Simulation summary

rhombohedral ordered Ga0.4Al0.6P0.2As0.8 in #160, (11-20) surface plane, 6.0 Å film | r2SCAN | ionization energy 5.57 eV